Relaxed structures from a DFT study of an Al vacancy near the interface of pseudomorphic Al0.5Ga0.5N on GaN(0001)

They can include metastable forms and reference structures, such as a clean host or a free molecule. Learned potentials proposed many of the starting structures, and made any amorphous part.

A periodic cell (Al79Ga240N320, charge +2, net moment 1 μB), relaxed in HSE06:
639
Lattice="12.7344 11.0283 0 -12.7344 11.0283 0 0 0 25.6158" pbc="T T T"
N 4.791 10.093 0.648
N 0.008 1.837 0.727
N -4.772 4.589 0.677
N -1.583 4.592 0.725
N 1.598 4.591 0.684
N 4.785 4.597 0.717
N -6.363 7.347 0.681
N -3.174 7.348 0.725
N 0.01 7.345 0.68
N 3.202 7.343 0.706
N 6.372 7.343 0.657
N -11.135 10.108 0.729
N -7.956 10.104 0.685
N -4.767 10.104 0.729
N -1.584 10.1 0.683
N 1.606 10.101 0.722
N 7.959 10.099 0.698
N 11.146 10.105 0.683
N -9.546 12.863 0.688
N -6.36 12.861 0.737
N -3.179 12.857 0.691
N 0.01 12.86 0.728
N 3.19 12.856 0.675
N 6.375 12.861 0.715
N 9.553 12.859 0.676
N -4.77 15.616 0.688
N -1.583 15.618 0.735
N 1.597 15.616 0.683
N 4.783 15.62 0.722
N -3.176 18.375 0.726
N 0.005 18.376 0.687
N 3.191 18.378 0.727
Ga -3.185 3.668 1.333
Ga 3.186 3.671 1.342
Ga -4.775 6.425 1.335
Ga 1.598 6.427 1.337
Ga -6.367 9.181 1.34
Ga 0.004 9.182 1.339
Ga 3.205 9.187 1.337
Ga 6.37 9.179 1.329
Ga 9.558 9.191 1.342
Ga -7.96 11.937 1.347
Ga -1.588 11.937 1.342
Ga 1.607 11.944 1.349
Ga 4.78 11.933 1.322
Ga 7.967 11.941 1.337
Ga 11.141 11.942 1.336
Ga -3.179 14.694 1.346
Ga 3.187 14.694 1.333
Ga 6.377 14.701 1.345
Ga -4.773 17.454 1.338
Ga 1.594 17.453 1.339
Ga 4.786 17.459 1.349
Ga 0 20.212 1.34
Ga 0.009 3.675 1.354
Ga -1.58 6.431 1.351
Ga 4.792 6.433 1.352
Ga -9.541 9.188 1.353
Ga -3.172 9.187 1.353
Ga -11.134 11.946 1.356
Ga -4.763 11.942 1.36
Ga -6.356 14.702 1.356
Ga 0.015 14.701 1.355
Ga -1.579 17.46 1.355
N -3.182 3.672 3.292
N 0.007 3.676 3.306
N 3.188 3.675 3.299
N -4.774 6.429 3.294
N -1.585 6.432 3.303
N 1.598 6.431 3.294
N 4.783 6.432 3.302
N -9.547 9.189 3.306
N -6.366 9.187 3.298
N -3.178 9.189 3.305
N 0.004 9.186 3.296
N 3.193 9.186 3.293
N 6.369 9.183 3.287
N 9.553 9.189 3.297
N -11.137 11.947 3.308
N -7.958 11.944 3.303
N -4.771 11.946 3.311
N -1.59 11.943 3.299
N 1.598 11.943 3.301
N 4.778 11.937 3.284
N 7.964 11.941 3.293
N 11.144 11.944 3.294
N -6.363 14.704 3.308
N -3.183 14.701 3.303
N 0.005 14.701 3.307
N 3.185 14.698 3.292
N 6.372 14.701 3.298
N -4.776 17.458 3.295
N -1.588 17.46 3.307
N 1.593 17.457 3.298
N 4.78 17.459 3.303
N 0.001 20.215 3.298
Ga 0.001 1.835 3.934
Ga -4.772 4.592 3.931
Ga -1.591 4.592 3.931
Ga 1.597 4.595 3.939
Ga 4.778 4.593 3.939
Ga -6.364 7.349 3.935
Ga -3.182 7.348 3.931
Ga 0.006 7.349 3.936
Ga 3.189 7.35 3.934
Ga 6.372 7.351 3.939
Ga -11.141 10.106 3.935
Ga -7.956 10.106 3.939
Ga -4.774 10.105 3.936
Ga -1.587 10.106 3.937
Ga 1.598 10.105 3.929
Ga 4.781 10.105 3.932
Ga 7.96 10.105 3.929
Ga 11.145 10.108 3.933
Ga -9.547 12.865 3.941
Ga -6.365 12.864 3.939
Ga -3.179 12.863 3.941
Ga 0.004 12.862 3.934
Ga 3.19 12.862 3.929
Ga 6.369 12.861 3.923
Ga 9.553 12.863 3.93
Ga -4.772 15.622 3.941
Ga -1.589 15.62 3.936
Ga 1.597 15.62 3.936
Ga 4.778 15.619 3.929
Ga -3.182 18.379 3.933
Ga 0.004 18.379 3.937
Ga 3.186 18.376 3.933
N -0.001 1.837 5.892
N -4.775 4.594 5.888
N -1.592 4.594 5.89
N 1.594 4.596 5.899
N 4.776 4.597 5.899
N -6.367 7.352 5.892
N -3.184 7.351 5.89
N 0.003 7.351 5.894
N 3.186 7.351 5.895
N 6.366 7.351 5.898
N -11.144 10.109 5.894
N -7.959 10.109 5.896
N -4.776 10.109 5.894
N -1.591 10.109 5.894
N 1.595 10.107 5.89
N 4.776 10.106 5.892
N 7.957 10.107 5.889
N 11.142 10.108 5.891
N -9.55 12.868 5.899
N -6.368 12.868 5.899
N -3.183 12.867 5.897
N 0 12.865 5.892
N 3.185 12.865 5.887
N 6.367 12.864 5.883
N 9.55 12.865 5.888
N -4.777 15.624 5.901
N -1.593 15.623 5.894
N 1.592 15.623 5.893
N 4.775 15.622 5.887
N -3.186 18.379 5.893
N -0.001 18.38 5.894
N 3.182 18.38 5.892
Ga -3.185 3.675 6.52
Ga -0.002 3.675 6.523
Ga 3.185 3.677 6.532
Ga -4.776 6.432 6.522
Ga -1.593 6.432 6.522
Ga 1.594 6.434 6.529
Ga 4.776 6.433 6.533
Ga -9.552 9.188 6.526
Ga -6.368 9.189 6.526
Ga -3.184 9.189 6.524
Ga 0 9.191 6.522
Ga 3.184 9.189 6.527
Ga 6.368 9.19 6.528
Ga 9.55 9.19 6.523
Ga -11.145 11.946 6.526
Ga -7.959 11.946 6.528
Ga -4.775 11.946 6.528
Ga -1.591 11.947 6.526
Ga 1.592 11.948 6.521
Ga 4.776 11.948 6.519
Ga 7.957 11.947 6.519
Ga 11.141 11.946 6.522
Ga -6.368 14.705 6.534
Ga -3.182 14.705 6.528
Ga 0 14.704 6.526
Ga 3.184 14.704 6.521
Ga 6.366 14.703 6.519
Ga -4.776 17.463 6.532
Ga -1.593 17.461 6.526
Ga 1.591 17.461 6.526
Ga 4.774 17.46 6.523
Ga -0.001 20.218 6.526
N -3.187 3.678 8.479
N -0.004 3.677 8.485
N 3.185 3.68 8.497
N -4.779 6.435 8.48
N -1.596 6.434 8.483
N 1.592 6.437 8.493
N 4.772 6.435 8.502
N -9.555 9.191 8.487
N -6.371 9.192 8.484
N -3.188 9.192 8.485
N -0.005 9.194 8.481
N 3.18 9.189 8.493
N 6.365 9.189 8.491
N 9.548 9.192 8.484
N -11.147 11.948 8.487
N -7.961 11.948 8.487
N -4.779 11.95 8.49
N 7.955 11.949 8.48
N 11.139 11.948 8.481
N -1.596 11.951 8.485
N 1.588 11.951 8.482
N 4.772 11.951 8.477
N -6.374 14.708 8.501
N -3.187 14.708 8.488
N -0.006 14.708 8.487
N 3.179 14.708 8.48
N 6.363 14.706 8.479
N -4.782 17.466 8.495
N -1.597 17.463 8.488
N 1.586 17.464 8.484
N 4.771 17.463 8.483
N -0.005 20.219 8.485
Ga -0.006 1.837 9.115
Ga -4.779 4.597 9.109
Ga -1.599 4.596 9.112
Ga 1.585 4.595 9.111
Ga 4.772 4.599 9.133
Ga -6.371 7.353 9.112
Ga -3.191 7.353 9.113
Ga -0.007 7.357 9.108
Ga 3.181 7.353 9.128
Ga 6.363 7.355 9.129
Ga -11.149 10.108 9.117
Ga -7.962 10.108 9.114
Ga -4.781 10.109 9.116
Ga -1.597 10.113 9.112
Ga 1.583 10.115 9.11
Ga 4.774 10.118 9.108
Ga 7.959 10.113 9.114
Ga 11.14 10.111 9.115
Ga -9.554 12.863 9.113
Ga -6.372 12.864 9.119
Ga -3.186 12.87 9.117
Ga -0.006 12.87 9.115
Ga 3.181 12.872 9.109
Ga 6.363 12.87 9.11
Ga 9.548 12.869 9.11
Ga -4.775 15.626 9.117
Ga -1.597 15.627 9.122
Ga 1.589 15.627 9.114
Ga 4.77 15.625 9.113
Ga -3.186 18.384 9.118
Ga -0.004 18.382 9.117
Ga 3.178 18.38 9.117
N -0.009 1.837 11.078
N -4.78 4.601 11.068
N -1.601 4.598 11.075
N 1.584 4.597 11.074
N 4.768 4.605 11.122
N -6.373 7.356 11.071
N -3.195 7.355 11.075
N -0.009 7.361 11.069
N 3.181 7.352 11.114
N 6.356 7.355 11.11
N -11.153 10.108 11.08
N -7.964 10.112 11.075
N -4.785 10.111 11.079
N -1.599 10.117 11.072
N 1.577 10.117 11.073
N 4.771 10.122 11.067
N 7.956 10.114 11.075
N 11.137 10.112 11.076
N -9.555 12.866 11.075
N -6.376 12.866 11.084
N -3.189 12.875 11.079
N -0.012 12.873 11.078
N 3.177 12.876 11.068
N 6.36 12.872 11.071
N 9.549 12.872 11.068
N -4.777 15.629 11.08
N -1.604 15.63 11.088
N 1.585 15.631 11.073
N 4.766 15.626 11.075
N -3.192 18.385 11.081
N -0.009 18.384 11.078
N 3.172 18.381 11.079
Ga -3.195 3.679 11.708
Ga -0.013 3.675 11.698
Ga 3.162 3.667 11.7
Ga -4.787 6.434 11.709
Ga -1.604 6.437 11.696
Ga 1.566 6.431 11.696
Ga 4.773 6.442 11.735
Ga -9.557 9.191 11.703
Ga -6.376 9.189 11.711
Ga -3.19 9.194 11.699
Ga -0.013 9.197 11.707
Ga 3.176 9.217 11.684
Ga 6.362 9.214 11.703
Ga 9.548 9.195 11.71
Ga -11.151 11.945 11.701
Ga -7.968 11.943 11.712
Ga -4.776 11.947 11.702
Ga 11.131 11.947 11.712
Ga -1.601 11.952 11.713
Ga 1.585 11.962 11.696
Ga 4.767 11.963 11.706
Ga 7.956 11.959 11.697
Ga -6.356 14.701 11.7
Ga -3.19 14.708 11.724
Ga -0.006 14.714 11.704
Ga 3.174 14.712 11.71
Ga 6.362 14.712 11.699
Ga -4.771 17.462 11.713
Ga -1.599 17.47 11.714
Ga 1.58 17.465 11.716
Ga 4.769 17.466 11.701
Ga -0.011 20.219 11.717
N 3.197 9.24 13.643
N 3.132 3.648 13.68
N -3.221 3.667 13.677
N 0.02 3.695 13.658
N -4.817 6.421 13.679
N 1.529 6.415 13.674
N -1.577 6.455 13.655
N -9.53 9.211 13.66
N -6.405 9.176 13.682
N -3.16 9.211 13.657
N -0.041 9.182 13.68
N 6.334 9.207 13.667
N 9.572 9.206 13.67
N -7.996 11.932 13.687
N -1.632 11.94 13.685
N 4.735 11.948 13.672
N 11.103 11.932 13.682
N -11.124 11.963 13.66
N -4.747 11.965 13.662
N 1.61 11.984 13.654
N 7.984 11.982 13.65
N -6.324 14.716 13.669
N -3.229 14.699 13.702
N 0.016 14.735 13.662
N 3.142 14.7 13.679
N 6.389 14.732 13.655
N -4.803 17.45 13.686
N -1.58 17.489 13.678
N 1.546 17.453 13.688
N 4.795 17.486 13.658
N -0.042 20.203 13.688
N 4.795 6.461 13.824
Ga 4.77 4.512 14.219
Ga 3.091 7.414 14.207
Al 6.432 7.419 14.23
Ga -0.011 1.838 14.272
Al -4.786 4.6 14.258
Ga -1.603 4.6 14.27
Al 1.57 4.592 14.253
Al -6.38 7.354 14.259
Ga -3.198 7.357 14.27
Al -0.034 7.363 14.253
Ga -11.152 10.106 14.275
Al -7.969 10.104 14.26
Ga -4.78 10.107 14.272
Al -1.607 10.119 14.257
Ga 1.57 10.142 14.266
Al 4.768 10.137 14.253
Ga 7.965 10.139 14.281
Al 11.132 10.113 14.267
Al -9.567 12.848 14.259
Ga -6.364 12.849 14.274
Al -3.192 12.873 14.265
Ga -0.01 12.884 14.273
Al 3.174 12.883 14.257
Ga 6.362 12.88 14.273
Al 9.543 12.876 14.258
Al -4.777 15.642 14.288
Ga -1.598 15.635 14.286
Al 1.58 15.633 14.263
Ga 4.769 15.632 14.273
Ga -3.191 18.389 14.309
Al -0.015 18.385 14.274
Ga 3.175 18.384 14.275
Al 4.766 6.457 16.133
N 6.341 7.387 16.145
N 4.719 10.111 16.135
N 0.024 1.86 16.234
N -4.813 4.583 16.156
N -1.564 4.619 16.231
N 1.558 4.584 16.159
N 4.798 4.607 16.233
N -6.41 7.338 16.158
N -0.043 7.343 16.155
N -3.164 7.374 16.23
N 3.178 7.391 16.216
N -11.124 10.127 16.237
N -8 10.092 16.16
N -4.754 10.128 16.233
N -1.635 10.1 16.157
N 1.604 10.142 16.228
N 7.992 10.148 16.221
N 11.099 10.093 16.165
N -9.589 12.853 16.163
N -6.344 12.886 16.238
N -3.229 12.862 16.166
N 0.013 12.898 16.234
N 3.137 12.865 16.152
N 6.387 12.894 16.23
N 9.518 12.862 16.152
N -4.83 15.646 16.208
N 1.543 15.615 16.161
N 4.794 15.648 16.232
N -1.582 15.653 16.25
N -0.064 18.365 16.174
N 3.196 18.4 16.236
N -3.215 18.391 16.297
Ga -3.2 3.678 16.799
Al -0.008 3.679 16.793
Ga 3.16 3.669 16.781
Ga -4.796 6.431 16.798
Al -1.603 6.439 16.788
Ga 1.559 6.433 16.771
Al -9.557 9.192 16.798
Ga -6.383 9.183 16.8
Al -3.186 9.195 16.793
Ga -0.021 9.2 16.79
Al 3.183 9.228 16.764
Al 9.536 9.211 16.811
Al -11.151 11.947 16.793
Ga -7.974 11.934 16.796
Al -4.771 11.946 16.793
Ga 11.121 11.948 16.8
Ga -1.608 11.952 16.799
Al 1.587 11.975 16.785
Ga 4.755 11.962 16.802
Al 7.961 11.968 16.799
Al -6.361 14.702 16.79
Ga -3.2 14.711 16.811
Al -0.007 14.722 16.801
Ga 3.164 14.714 16.8
Al 6.364 14.717 16.795
Al -1.62 17.473 16.823
Ga 1.564 17.464 16.804
Al 4.768 17.469 16.797
Ga -0.024 20.218 16.807
Ga 6.344 9.246 16.864
Ga -4.872 17.496 16.883
N 0.048 3.707 18.69
N 1.556 6.422 18.745
N -1.566 6.455 18.684
N -9.526 9.211 18.693
N -3.148 9.207 18.69
N 3.205 9.248 18.666
N 9.578 9.227 18.704
N 6.33 9.412 18.716
N -11.116 11.966 18.689
N -4.731 11.952 18.691
N 1.611 11.998 18.684
N 8.017 12.03 18.685
N -6.317 14.681 18.691
N 0.016 14.74 18.698
N 6.397 14.741 18.689
N -1.619 17.494 18.721
N 4.799 17.489 18.692
N -3.205 3.68 18.759
N 3.165 3.668 18.755
N -4.812 6.421 18.759
N -6.402 9.172 18.761
N -0.032 9.178 18.757
N -7.995 11.922 18.762
N -1.625 11.932 18.76
N 11.115 11.942 18.761
N 4.706 11.989 18.757
N -3.228 14.691 18.774
N 3.134 14.714 18.76
N 1.535 17.454 18.764
N -0.043 20.205 18.767
N -4.963 17.455 18.988
Ga 0.004 1.845 19.333
Al -4.783 4.597 19.328
Ga -1.584 4.604 19.331
Al 1.583 4.591 19.341
Al -6.381 7.347 19.33
Ga -3.189 7.355 19.331
Al -0.058 7.362 19.326
Ga -11.144 10.104 19.335
Al -7.971 10.088 19.333
Ga -4.764 10.093 19.335
Al -1.606 10.11 19.33
Al 11.133 10.121 19.336
Ga 1.562 10.181 19.325
Al 4.797 10.158 19.303
Ga 7.944 10.156 19.296
Al -9.573 12.819 19.333
Ga -6.341 12.79 19.343
Al -3.184 12.853 19.337
Ga -0.006 12.892 19.335
Al 3.165 12.9 19.331
Ga 6.374 12.881 19.313
Al 9.553 12.888 19.33
Al 1.574 15.635 19.335
Ga 4.779 15.636 19.329
Al -0.027 18.385 19.338
Ga 3.179 18.384 19.333
Ga 4.825 4.288 19.439
Ga 2.897 7.57 19.418
Al -4.784 15.551 19.397
Ga -1.593 15.638 19.351
Ga -3.2 18.449 19.398
N 6.492 6.716 19.607
N 6.467 7.12 20.97
N -4.805 4.575 21.221
N 1.569 4.571 21.222
N -6.399 7.329 21.223
N -0.015 7.326 21.214
N -7.992 10.082 21.224
N -1.617 10.078 21.221
N 4.748 10.077 21.202
N 11.119 10.093 21.227
N -9.582 12.839 21.22
N -3.207 12.823 21.227
N 3.149 12.845 21.224
N 9.528 12.853 21.224
N 1.559 15.602 21.227
N -0.026 18.359 21.229
N 0.04 1.857 21.292
N -1.551 4.614 21.291
N 4.815 4.564 21.297
N -3.144 7.365 21.29
N 3.252 7.358 21.254
N -11.108 10.124 21.294
N -4.739 10.115 21.294
N 1.636 10.119 21.281
N 8.02 10.13 21.273
N -6.33 12.862 21.296
N 0.035 12.878 21.294
N 6.404 12.882 21.281
N -4.782 15.54 21.264
N -1.554 15.633 21.308
N 4.808 15.639 21.291
N -3.117 18.399 21.332
N 3.217 18.395 21.293
Ga 6.397 9.193 21.726
Al 4.816 6.393 21.797
Ga 3.147 3.638 21.895
Ga -3.191 3.673 21.864
Al 0.001 3.672 21.869
Ga -4.783 6.423 21.864
Al -1.584 6.432 21.867
Ga 1.571 6.403 21.884
Al -9.544 9.185 21.869
Ga -6.374 9.174 21.868
Al -3.171 9.184 21.868
Ga -0.003 9.183 21.867
Al 3.213 9.218 21.871
Al 9.575 9.204 21.876
Al -11.14 11.939 21.871
Ga -7.968 11.921 21.876
Al -4.755 11.928 21.877
Ga -1.588 11.926 21.871
Ga 4.777 11.949 21.851
Ga 11.137 11.944 21.866
Al 1.605 11.953 21.868
Al 7.973 11.956 21.852
Al -6.323 14.661 21.912
Ga -3.154 14.656 21.892
Al 0.018 14.701 21.874
Ga 3.179 14.7 21.865
Al 6.376 14.706 21.858
Ga -4.679 17.388 21.886
Al -1.554 17.457 21.885
Ga 1.59 17.454 21.869
Al 4.784 17.46 21.865
Ga -0.004 20.211 21.87
N 4.843 6.447 23.683
N 6.347 9.124 23.717
N 3.228 9.196 23.745
N 8 11.959 23.747
N -3.209 3.654 23.82
N 0.046 3.696 23.758
N 3.16 3.653 23.829
N -4.801 6.41 23.82
N 1.578 6.409 23.817
N -1.543 6.45 23.757
N -9.51 9.206 23.761
N -6.395 9.166 23.823
N -3.139 9.204 23.76
N -0.022 9.163 23.817
N 9.6 9.206 23.762
N -7.988 11.922 23.826
N -1.616 11.917 23.825
N 4.752 11.914 23.806
N 11.118 11.926 23.821
N -11.099 11.966 23.761
N -4.732 11.959 23.766
N 1.636 11.956 23.757
N -6.322 14.709 23.779
N -3.202 14.669 23.838
N 0.045 14.715 23.765
N 3.158 14.677 23.821
N 6.409 14.719 23.753
N -4.793 17.424 23.813
N 1.566 17.436 23.825
N -1.543 17.471 23.773
N 4.817 17.478 23.758
N -0.026 20.195 23.825
Ga 0.011 1.838 24.396
Al -4.774 4.589 24.397
Ga -1.582 4.594 24.393
Al 1.592 4.585 24.412
Ga 4.795 4.594 24.39
Al -6.365 7.344 24.4
Ga -3.171 7.349 24.392
Al 0.004 7.347 24.404
Ga 3.215 7.347 24.377
Al 6.384 7.339 24.38
Ga -11.13 10.107 24.396
Al -7.958 10.097 24.406
Ga -4.763 10.1 24.398
Al -1.587 10.099 24.404
Ga 1.606 10.107 24.393
Al 4.795 10.089 24.361
Ga 7.967 10.099 24.359
Al 11.15 10.107 24.404
Ga -6.354 12.847 24.411
Al -3.176 12.849 24.414
Al -9.548 12.852 24.413
Ga 0.015 12.861 24.397
Al 3.192 12.855 24.394
Ga 6.381 12.865 24.381
Al 9.552 12.859 24.395
Al -4.762 15.603 24.415
Ga -1.57 15.617 24.407
Al 1.599 15.615 24.403
Ga 4.789 15.621 24.389
Ga -3.157 18.383 24.398
Al 0.01 18.375 24.408
Ga 3.197 18.378 24.394
